First-principles data

AgScSe2 in P-3m1; AMSET without the carriers' screening of phonons (r2SCAN's bands fitted to HSE06's, with spin-orbit coupling); AMSET-calculated hole mobility μ_h at 300 K: 101 cm² V⁻¹ s⁻¹; (S²σ)_max for hole doping (AMSET, T = 300 K): 2.9 μW/(cm K²); AMSET thermopower at 300 K for 10¹⁹ cm⁻³ hole doping: 157 μV/K; figure of merit zT at 300 K and optimal hole doping, using an assumed value of κ_l: 0.08; AMSET hole mobility along the second-best axis at 300 K: 126 cm² V⁻¹ s⁻¹; Fröhlich scattering rate for holes in the pristine material at 300 K: 53.2 per ps